Calculated properties

dissociative ionization of gas-phase FNO by electron impact to give NF⁺ + O + 2e⁻ / B2GP-PLYP-D3(BJ)//ωB97X-D3(BJ) (remark: not checked against measurements) / thermochemical threshold energy at 0 K 17.91 eV
amorphous HfO2 with 6.7 OH per nm², tetrakis(dimethylamido)hafnium adsorbed on a full inhibitor layer of butylphosphonic acid (bound by BuPO3H2 + OH* → PC4H10O3* + H2O; 3.3 per nm²), less one molecule per cell,, 1.19 nm² cell, gas at 10 Pa / transition-state theory on HSE06-D3(BJ)//r2SCAN+rVV10 (remark: not checked against measurements; one patch of a glass that a learned potential made; with estimated vibrations) / log10 of the equilibrium fractional coverage by the intact molecule, ignoring reactions (250 °C) -4.5
GaN, gallium-site cobalt, charge 0, spin 2, about Cs symmetry, nucleus: Ga with 4 N at 1.94 to 1.96 Å, 3.18 Å from the atom with the most spin, mean of 2 alike / PBEsol on HSE06 geometries (remark: not a gapped ground state in this method; the isotropic part lacks core polarization) / isotropic ⁶⁹Ga hyperfine coupling a 2.63 MHz / axial ⁶⁹Ga hyperfine coupling b (A∥ = a + 2b) 1.37 MHz
AuCu3-type YPt3, crystal structure from r2SCAN / hybrid DFT (HSE06) / ballistic conductance per area (across the (001) plane) 0.607 ×10¹⁵ S/m² / ballistic conductance per area (across the (110) plane) 0.644 ×10¹⁵ S/m² / ballistic conductance per area (across the (111) plane) 0.673 ×10¹⁵ S/m²
amorphous InGaZnO4 of low density (5.53 g/cm³), Ga atom (neighbours O at 1.83, 1.84 and 1.86 Å; nearest metal In at 2.94 Å; 1.67 Å from the defect) with the most spin in its sphere at an O vacancy (charge +1; the missing O was bonded to 2 In, 1 Ga and 1 Zn; nearest metals Ga at 1.7 Å, Zn at 2.0 Å, In at 2.5 Å, In at 2.9 Å and Ga at 3.2 Å) / DFT (r2SCAN) (remark: not checked against measurements; a learned potential made the glass; this method's Ga and In couplings were 30 to 70% too small in two measured radicals; the isotropic part lacks core polarization; this form is never the stable one in HSE06) / isotropic ⁶⁹Ga hyperfine coupling 1382 MHz / principal ⁶⁹Ga hyperfine value (smallest in size) 1323 MHz / principal ⁶⁹Ga hyperfine value (middle in size) 1326 MHz / principal ⁶⁹Ga hyperfine value (largest in size) 1496 MHz
Rh [Fm-3m], Te on Rh's site at the intrinsic stacking fault on (111) / PBEsol on r2SCAN geometries (remark: not checked against measurements) / segregation energy (on the site nearest the fault plane, negative if bound) -0.093 eV
clean TiN(100) surface, reaction MoCp2H2 → MoH2(C5H5)* + C5H5* (MoCp2H2 = bis(cyclopentadienyl)dihydridomolybdenum) at a full inhibitor layer of bis(dimethylamino)dimethylsilane (bound by SiMe2(NMe2)2 → SiC4H12N* + C2H6N*; 1.1 per nm²), less one molecule per cell,, supercell area of 1.78 nm² / optB88-vdW//r2SCAN+rVV10 (remark: not checked against measurements; a spectator ligand has slipped on or left its metal; an unconfirmed saddle; its electronic state is in doubt) / transition-state energy (relative to the separated reactants) -0.47 eV / activation barrier (from the adsorbed state) 1.50 eV / shift of the transition-state energy by the inhibitor (inhibited less uninhibited surface, each at its best site) 1.48 eV
amorphous mixed oxide of indium, gallium and zinc in the atomic proportions 2:1:2, O atom (bonded to 1 In and 3 Ga; 2.80 Å from the defect) at an O vacancy holding one H (charge -1; as H on metal; the missing O was bonded to 1 In, 1 Ga and 1 Zn; nearest metals Ga at 1.9 Å, Zn at 1.9 Å, In at 2.2 Å, In at 3.5 Å and Ga at 3.5 Å) / HSE06 on r2SCAN geometries (remark: such values missed their lab check; a learned potential made the glass; it may ionize in a larger cell; metals trap two of the electrons, and in HSE06 such forms are almost never as stable as charge +1) / quadrupole coupling C_Q of ¹⁷O 1.74 MHz
(2×1) Si(100) with H on every dimer atom, one each, etch step Cl2(g) → Cl (on a further Si) + Cl (on the site's own Si and its neighbour Si), with the surface's Si-Si (the named bond) parted (the first reaction of Cl2 near the Si-Si dimer bond of (*Si)2(*SiH)SiCl), cell area 1.18 nm² / r2SCAN+rVV10 (remark: this method missed its lab check on barriers; another bond may react more easily) / activation barrier (from the adsorbed state) 0.39 eV / transition-state energy (relative to the separated reactants) 0.12 eV / reverse barrier 1.79 eV / overall barrier (largest rise from any state to a later one) 0.39 eV
Ga_Si defect in the topmost plane of the Si-terminated (110) surface of Mo3Si / RPBE on rescaled rev-vdW-DF2 geometries (remark: the same calculation in rev-vdW-DF2 missed its lab check on pure metals) / substitution energy (Ga taken from gaseous GaH3 minus 3/2 H2, Si returned to solid Si) -0.75 eV / segregation energy (from the like site 3.2 Å deep, negative if this site is favored) -0.20 eV
(116)/[1-10] STGB in C11b MoSi2 / DFT (r2SCAN) (remark: not checked against measurements) / grain boundary energy 1.247 J/m² / excess volume per area 0.15 Å
AlN, pair made of a nitrogen interstitial and nitrogen-site sulfur, charge 0, atom: Al with 4 N at 1.86 to 2.31 Å and 1 S at 2.14 Å, 2.1 Å from the defect / HSE06 ΔSCF on r2SCAN geometries (remark: such values missed their lab check, which had only other elements) / core-level Al 2p binding-energy shift (relative to the perfect crystal) 0.20 eV
low-cristobalite SiO2(101) carrying 4.9 single (Q³) SiOH groups per 100 Å², reaction O-SiHCl2* + H → O-SiCl2* + H2 (hydrogen abstraction by a radical; following O-H* + SiHCl3 → O-SiHCl2* + HCl; the grafted Si is bonded to one O of the surface), simulation cell of area 1.63 nm² / transition-state theory on HSE06-D3(BJ)//r2SCAN+rVV10 (remark: not checked against measurements) / log10 of the rate of crossing the barrier in s⁻¹ (from the gas at 1 Torr, per free site, 100 °C) 5.2 / log10 of the rate of crossing the barrier in s⁻¹ (from the gas at 1 Torr, per free site, 200 °C) 5.4 / log10 of the rate of crossing the barrier in s⁻¹ (from the gas at 1 Torr, per free site, 300 °C) 5.6
threefold-coordinated Si atom (O_3≡Si•) near the interface of SiO2 on Si(111) (model 2), depth 1.2 Å from interface 1 into amorphous SiO2, E_F at VBM(Si), relative to gas-phase H2 molecules / HISS (remark: one site in one model; a nearby site is lower; a lower state of another sort isn't counted; not checked against measurements) / formation energy from the H-passivated site (charge -1) 3.99 eV
Re2Al [I4/mmm, No. 139], off-center C on the Re site / RPBE + defect scattering theory (remark: not checked against measurements) / residual resistivity in the dilute limit (averaged over directions) 40.3 μΩ cm per at.%
amorphous GaZnO_x (Ga/Zn = 2/1), Ga atom (bonded to 4 O at 1.80 to 1.93 Å) (the lower in coupling of 2 such), melt-quench model no. 2, without defects / DFT (r2SCAN) (remark: such values missed their lab check; a learned potential made the glass; the sign means little, as η is near 1) / quadrupole coupling C_Q of ⁷¹Ga -23.4 MHz / field-gradient asymmetry η 0.91
freestanding (211)-oriented antipolar Pbca ZrO2 thin film with a thickness of 5 cation layers, hkl in the 10.1 × 5.3 × 5.1 Å cell setting, 8 H2O/91 Å² adsorbed on each face / r2SCAN+rVV10 (remark: not checked against measurements; some molecules are loosely bound and turn easily; sensitive to the arrangement of H) / magnitude of the difference between its faces' vacuum levels 0.00 eV
Si-terminated NbSi2(10-12) with one Nb atom 0.7 Å below the surface replaced by Ag / BEEF-vdW on rescaled rev-vdW-DF2 geometries (remark: the same calculation in rev-vdW-DF2 missed its lab check on pure metals; a host atom moved far off its site) / substitution energy (Ag taken from solid Ag, Nb returned to solid Nb) 1.94 eV / segregation energy (from the like site 4.1 Å deep, negative if this site is favored) -1.80 eV
amorphous InGaO_x (In/Ga = 3/1), O atom (bonded to 1 In and 2 Ga at 1.81 to 2.14 Å), melt-quench model no. 3, without defects / HSE06 on r2SCAN geometries (remark: such values missed their lab check; a learned potential made the glass) / quadrupole coupling C_Q of ¹⁷O 4.24 MHz
antipolar orthorhombic ZrO2 (Pbca) with 6.25% of the cations replaced by Ga and 3.12% of the anions by F, cell and ions relaxed to zero stress, single Zr30Ga2O62F2 SQS cell / DFT (r2SCAN) (remark: not checked against measurements) / calculated band gap (counting any defect levels) 4.14 eV
GaP [F-43m, No. 216], intrinsic SF on (111), p = 10×10²⁰ cm⁻³ / HSE06 on r2SCAN geometries (remark: not checked against measurements) / fault energy 34.5 mJ/m²
gaseous ScH(NHMe)2, name: hydridobis(methylamido)scandium / ωB97X-D3(BJ) / Sc-H distance (center to ligand) 1.865 Å / Sc-N distance (center to ligand) 1.977 Å / H-Sc-N angle 119 degrees / N-Sc-N angle 122 degrees
bare (0001) face of ruthenium, reaction C5H7O2* + H2O → Hacac + OH* at a full inhibitor layer of acetylacetone (enol) (bound by Hacac → C5H7O2* + ½ H2; 2.5 per nm²), supercell area of 1.57 nm² / RPBE//r2SCAN+rVV10 (remark: r2SCAN+rVV10 missed its lab check on layers' densities and losses) / reaction energy (from the separated reactants to the adsorbed products) 0.27 eV / reaction energy (from the separated reactants to the separated products) -0.79 eV / desorption energy of the gaseous product -1.07 eV
gamma-InSe, selenium-site nitrogen, at the 3a Wyckoff position with 3 In nearest neighbours, average distance 2.65 Å / hybrid DFT (HSE06) / distance from the N atom to its nearest neighbour, In (charge 0) 2.14 Å / displacement of the N atom from the lattice site (charge 0) 0.64 Å / distance from the N atom to its nearest neighbour, In (charge -1) 2.12 Å / displacement of the N atom from the lattice site (charge -1) 0.46 Å